First-principles data

vdW-DF-cx predicts that the Sr-Ca-Ni compound Sr₇CaNi₄ [P1] (remark: doubtful: it includes the strain energy of another functional's geometry) has an energy relative to the composition-weighted average of Ca₂Ni and Sr₂Ni in their C2/m forms of 0.925 meV per atom.